Calculated properties

aqueous-phase scission of the indium–phosphorus bond in In(OH)2(H2O)-PH2 (a molecular model for InP) by HCl, with 3 extra waters treated explicitly, 1 mol L⁻¹ preassembled etchant, metal first coordinates the incoming group
functional: ωB97M-V/C-PCM//B3LYP-D4
remark: this method missed its lab check; the metal has fewer neighbors than in many solids, so may react far more easily than its film; the metal may hold too few waters; ωB97M-V's barriers on metals are below measured ones
effective activation Gibbs energy at 25 °C (maximum rise above the lowest preceding minimum, reactants included): 97.0 kJ/mol
per-bond log10 TST rate (rate in s⁻¹) for 1 M preassociated etchant at T = 25 °C: -4.2

the bcc Mo(110) / Y-terminated CrB-type YSi(010) junction, listed from the bottom up, matched at 14:6 surface cells, strained by up to 1.2%, each crystal's close-packed rows turned from the last one's by 6°
functional: r²SCAN
remark: an idealized interface
interlayer separation at the Mo/YSi interface, Mo underneath: 2.58 Å
closest Mo–Si contact across the lower Mo/upper YSi interface: 2.52 Å
closest Mo–Y contact across the lower Mo/upper YSi interface: 2.74 Å

baddeleyite (ZrO2), C substituting for O paired with Si substituting for Zr (CO–SiZr), defect charge +2, O site with CN = 3, C1 point symmetry
functional: RPBE at r2SCAN's lattice
average C–O bond length over 2 bonds to the defect C: 1.447 Å
average Si–O bond length over 2 bonds to the defect Si: 1.762 Å

gaseous PF3⁻, doublet, anion of: phosphorus trifluoride
functional: ωB97X-D3(BJ)
remark: the ion is at best metastable
mode 1 harmonic frequency (6 modes sorted low to high): 114 1/cm
mode 2 harmonic frequency (6 modes sorted low to high): 306 1/cm
mode 3 harmonic frequency (6 modes sorted low to high): 405 1/cm
mode 4 harmonic frequency (6 modes sorted low to high): 419 1/cm
mode 5 harmonic frequency (6 modes sorted low to high): 492 1/cm
mode 6 harmonic frequency (6 modes sorted low to high): 753 1/cm

yttrium-doped wurtzite Al0.75Sc0.25N (8.33% of cation sites), (0001) film, +2% biaxial strain, one Al32Sc12Y4N48 SQS, single-domain
functional: r²SCAN
remark: not checked against measurements
piezoelectric tensor element e33: 2.84 C m⁻²
piezoelectric tensor element e31: -0.66 C m⁻²
piezoelectric tensor element e15: -0.16 C m⁻²
effective e31 of a clamped film: -2.49 C m⁻²

cubic diamond (C), Ru at a substitutional site (RuC)
functional: DD-RSH-CAM
highest stable charge state: 1 e
lowest thermodynamically stable charge state: -1 e

reaction MoH(Cp)* → MoH* + (Cp)* on Mo(321)
functional: harmonic transition-state theory on rev-vdW-DF2
remark: this method missed its lab check on barriers; only an estimate, as no saddle converged
log10 of the forward rate constant in s⁻¹ at 200 °C: -1.5
log10 of the forward rate constant in s⁻¹ at 300 °C: 1.1
log10 of the forward rate constant in s⁻¹ at 400 °C: 2.8
log10 of the reverse rate constant in s⁻¹ at 300 °C, per site at unit coverages: -0.2

hydroxylated α-Al2O3(0001) (15.3 bridging OH/nm²), C atom (in C5HF6O2, which has no bond to the surface; bonded to H and 2 C) of reacted hexafluoroacetylacetone (enol) (split into C5HF6O2 (with no bond to the surface) and H (on O)), coverage 0.73 × 10¹⁴ cm⁻²
functional: HSE06 ΔSCF on r2SCAN+rVV10 geometries
remark: not checked against measurements; other products may be lower
shift in carbon 1s binding energy from that of carbon bonded to hydrogen and 2 carbon atoms in hexafluoroacetylacetone vapour: -2.90 eV

orthorhombic CuTe, crystal structure from r²SCAN, cell edges a, b, c in order of increasing length
functional: r2SCAN with spin–orbit coupling
remark: without dispersion, so weakly bound layers or chains may lie too far apart; the lattice has imaginary phonons at 295 K in one or more functionals
Fermi velocity averaged over the Fermi surface: 8.68 ×10⁵ m/s

dissociative electron capture by SnH(NH2)3 in the gas phase giving SnH(NH2)2 + NH2⁻
functional: r2SCAN-D4//ωB97X-D3(BJ)
remark: not checked against measurements
thermodynamic threshold (T = 0 K): 2.31 eV

α-quartz SiO2 (P3221), P on Si's site next to interstitial H, in its lowest form at each charge
functional: HSE
remark: not checked against measurements
defect relaxation volume for q = 0: 2.7 Å^3
slope of the defect formation energy versus biaxial strain in the (001) plane (tensile positive) for charge state 0: -4 meV/%
dE_f/dε for uniaxial stress ∥ [100] (ε > 0 in tension, q = 0, min. over orientations): -31 meV/%
dE_f/dε for uniaxial stress ∥ [100] (ε > 0 in tension, q = 0, max. over orientations): 32 meV/%

first transition state in the aqueous oxidation of the Si-H bond of SiH(GeH3)F-H (a cluster model of SiGe) by H2O2, 3 further explicit waters, etchant at 1 mol/L, multistep oxidation; at this point: Si-O forms and H transfer
functional: ωB97M-V/SMD//B3LYP-D4
bond order (Wiberg) of the Si–H linkage to the departing fragment: 0.90
central Si atomic charge (IAO): 0.94 e
partial charge on the leaving hydrogen from intrinsic atomic orbital analysis: -0.20 e
Wiberg bond order (WBO) of the forming silicon–oxygen bond: 0.36

an isolated pair of neutral Kr atoms, lowest electronic state found, relative to the separate atoms
functional: scalar-relativistic MP2
remark: the same calculation in r2SCAN missed its lab check on noble gases' repulsion below 80 eV
interaction potential at an internuclear distance of 1.2 Å: 90.08 eV
interaction potential at an internuclear distance of 1.3 Å: 64.28 eV
interaction potential at an internuclear distance of 1.4 Å: 47.33 eV
interaction potential at an internuclear distance of 1.5 Å: 35.89 eV
interaction potential at an internuclear distance of 1.6 Å: 27.37 eV
interaction potential at an internuclear distance of 1.8 Å: 15.40 eV

an extra Zn atom in amorphous AlN, charge +1, Fermi level at mid-gap, mean over cells' lowest sites
functional: r²SCAN
remark: not checked against measurements; a learned potential made the glass
solution energy referenced to bulk Zn: 1.67 eV
formation energy with μ_Zn set to the energy of an isolated Zn atom: 0.20 eV

atomic O adsorbed on Ru(0001) precovered with 1.3 PhEt per nm², 1.59 nm² cell, PhEt: ethylbenzene
functional: rev-vdW-DF2
net adsorbate charge (Bader partitioning of the electron density): -0.88 e
change in work function due to adsorption: 0.01 eV
highest adsorbate normal-mode frequency (harmonic approximation): 469 1/cm

NH2 adsorption complex on clean Rh(111), non-dissociative adsorption, θ = 1.01 nm⁻²
functional: r2SCAN+rVV10
shortest bond length between an N atom of the adsorbate and an Rh atom of the surface: 2.05 Å
largest N-H bond length change upon adsorption: -0.010 Å

LuSi (Cmcm)
functional: RPBE + Boltzmann transport
remark: the same calculation in r2SCAN missed its lab check
electrical resistivity due to phonon scattering at 295 K, current along a: 54.2 μΩ-cm
ρ_b(295 K), phonon-limited: 33.1 μΩ-cm
electrical resistivity due to phonon scattering at 295 K, current along c: 9.92 μΩ-cm
average electrical resistivity over crystal directions at 295 K, phonon scattering only: 20.1 μΩ-cm

Al segregant at the O-terminated Rh(111)/SiO2(0001) coincidence interface (SiO2 as α-quartz), 1 solute per 0.81 nm², 13:4 surface unit cell match, twist angle 13.9°, SiO2 strain -1.5% and -1.5%
functional: GGA-PBEsol
remark: the same calculation in r2SCAN missed its lab check; an idealized interface, with no sites tried inside the SiO2; a lower, rearranged form isn't counted; the fracture surfaces are metastable; the bare oxygen-rich face may have a lower form
Rice-Wang change in cleavage work per impurity atom (negative when embrittling), impurity left on the Rh side of the cleaved interface: 1.08 eV

GaAl7N8 (Cm), Zn substituting for Ga (ZnGa), chemically ordered alloy
functional: r2SCAN with HSE06 band edges + a polaron self-interaction correction
remark: the host's gap may be too narrow; this method missed its lab check
charge-state transition level (0/-1) referenced to the VBM: 1.25 eV
charge-state transition level (0/-1) under the CBM: 3.98 eV

SH/H-terminated Ge(100)-(2×1), one SH and one H per dimer, with the SH groups all on one side of the row, etch step (*Ge)2(*GeH)Ge(SH) + HF(g) + HF(g) → (*Ge)2(*GeH)GeF + HF(g) + H2S(g) (HF replacing SH, with a second HF as the proton's relay), at a site where one Ge atom starts bonded to S at 2.26, Ge at 2.45, Ge at 2.46, Ge at 2.50 Å, 1.28 nm² cell
functional: RPBE//r2SCAN+rVV10
remark: not checked against measurements
E_coads of both molecules before reaction (negative if bound): -0.38 eV
energy change of reaction, separated reactants to products after desorption: -0.04 eV
ΔE_rxn (separated reactants → adsorbed products, before desorption): 0.10 eV
combined desorption energy of the two gas-phase products: -0.14 eV

reaction AlH3(N(CH3)3)* → AlH2(N(CH3)3)* + H* on Al/Ni-terminated NiAl(110) precovered with 12.8 Al per nm², slab cell with a surface area of 0.94 nm²
functional: RPBE//rev-vdW-DF2
barrier height from the adsorbed reactant to the transition state: 0.25 eV
E_TS relative to the gas-phase reactant: -0.16 eV
difference in gas-referenced transition-state energy between the covered and clean surfaces (covered − clean): 0.79 eV

RhSn2 (Cmce), r²SCAN geometry, b < c < a setting
functional: LAK + Boltzmann transport with a constant mean free path
remark: the same calculation in r2SCAN missed its lab check; so anisotropic that a polycrystal's value can lie far from the mean
low-field Hall coefficient R_0 for H ∥ a at T = 295 K: -2.34 ×10⁻¹⁰ m³/C
ordinary Hall coefficient R_0 at 295 K in a weak field parallel to b (negative for electron-like carriers): 10.2 ×10⁻¹⁰ m³/C
low-field ordinary Hall coefficient R_H at 295 K for B ∥ c: 6.33 ×10⁻¹⁰ m³/C
ordinary R_H at 295 K (low-field limit, directional average, negative if electron-like): 4.72 ×10⁻¹⁰ m³/C

gaseous RuCpH(CO)⁻, anion of: carbonyl(cyclopentadienyl)hydridoruthenium
functional: ωB97M-V//ωB97X-D3(BJ)
GS spin multiplicity: 2

InGaZnO4 (P2/m), S substituting for O (SO), Ga and Zn ordered in rows, charge 0, on the O site with 1 Ga at 1.94 Å and 3 In at 2.21 to 2.23 Å, atom: Ga with 4 O at 1.91 to 1.93 Å and 1 S at 2.23 Å, 2.2 Å from the defect
functional: r2SCAN ΔSCF
remark: such values missed their lab check, which had only other elements
Ga 2p core-level binding energy shift from the defect-free crystal: 0.05 eV
initial-state component of the gallium 2p XPS chemical shift, referenced to the defect-free host: 0.25 eV
final-state contribution to the Ga 2p core-level shift relative to the perfect crystal: -0.20 eV

reaction Ru(cyclo[CH2CHCHCHCHCH])(CO)3* → Ru(CO)3* + cyclo[CH2CHCHCHCHCH]* on Ru/Si-terminated CsCl-type RuSi(110)
functional: harmonic transition-state theory on optB88-vdW//rev-vdW-DF2
remark: the same calculation in rev-vdW-DF2 missed its lab check on barriers; only an estimate, as no saddle converged
log10 of the forward rate constant in s⁻¹ at 200 °C: 9.1
log10 of the forward rate constant in s⁻¹ at 300 °C: 9.9
log10 of the forward rate constant in s⁻¹ at 400 °C: 10.4
log10 of the reverse rate constant in s⁻¹ at 300 °C, per site at unit coverages: 3.6

(001) face of silicon (2×1 structure, rest of the surface covered with H), band of the antisymmetric deformation of SiH3 bonded to Ge (2 modes per cell) at the reacting site after the step SiH3Cl(g) → SiH3* + Cl* (at neighbouring atoms of two dimers in one row (bare Ge and bare Ge)), 2.4 nm² per periodic cell
functional: GGA-PBEsol
remark: not checked against measurements; the product may have lower forms
IR band intensity per simulation cell (electric field along the surface normal): 1.9 km/mol

amorphous InGaZnO_x (In/Ga/Zn molar ratio 3/1/2), In atom (bonded to 6 O; 3.69 Å from the defect) at an O vacancy holding one H (charge +1; as H on metal; the missing O was bonded to 3 In and 1 Zn; nearest metals Zn at 2.0 Å, In at 2.2 Å, In at 2.5 Å, In at 2.5 Å and In at 3.6 Å)
functional: r²SCAN
remark: not checked against measurements; a learned potential made the glass; without the cell's charged background, about 0.2 eV higher per unit of positive charge; with the core hole its sign may differ
In 1s binding energy shift in the initial-state approximation, relative to the In mean in the pristine film: -0.07 eV
change in the atom's initial-state In 1s binding energy on introducing the defect: 0.03 eV

a-Si3N4 slab terminated by NH2 (4.3 nm⁻²) and NH (4.3 nm⁻²), reaction N-H* + Hf(MeCp)2Me(OMe) → N-Hf(MeCp)2Me* + MeOH (Hf(MeCp)2Me(OMe) = methoxo(methyl)bis(methylcyclopentadienyl)hafnium) at a full inhibitor layer of acetic acid (bound by AcOH + NH2* → C2H3O2* + NH3; 4.3 per nm²), less one molecule per cell,, 1.16 nm² periodic slab, gas held at 10 Pa
functional: transition-state theory on HSE06-D3(BJ)//r2SCAN+rVV10
remark: not checked against measurements; a spectator ligand has slipped on or left its metal; its edge-sharing tetrahedra may be unusually reactive; one patch of a glass that a learned potential made; the slab has a lower form; with estimated vibrations
log10(net TOF / s⁻¹) at 150 °C, without competing reactions: -21.7
log10(net TOF / s⁻¹) at 250 °C, without competing reactions: -18.6
log10(net TOF / s⁻¹) at 350 °C, without competing reactions: -16.4

gallium-doped wurtzite Al0.67Sc0.33N (16.7% of cation sites), (0001)-oriented film at -3% biaxial strain, single Al24Sc16Ga8N48 special quasirandom structure
functional: GGA-PBEsol
remark: not checked against measurements
static dielectric tensor component ε_11 = ε_22 at constant strain (3 ∥ c): 10.04
ε_∥(0) for E ∥ c at fixed strain: 11.94

polar orthorhombic ZrO2 (space group Pca2_1) with 3.12% of the cations replaced by Sc and 3.12% by V, fully relaxed, single Zr30ScVO64 SQS
functional: HSE
remark: not checked against measurements
lattice parameter a: 5.287 Å
b-axis length: 5.048 Å
lattice parameter c: 5.078 Å

IrAl (Pm-3m), randomly placed interstitial N atoms, 6.1 per 100 lattice sites, begun on the site that a DFT search chose
functional: r2SCAN on PBEsol geometries
remark: the interstitials may not be on their most stable site; many interstitials left their starting site; a cell changed shape, which a film might not allow; not fully relaxed
N(E_F): 0.19 states/(eV atom)

wurtzite GaN (P6_3mc), Si substituting for Ga paired with a H interstitial (Si_Ga–H_i), q = 0, point group Cs
functional: HSE06 at r2SCAN's lattice
H–Si bond length at the defect: 1.593 Å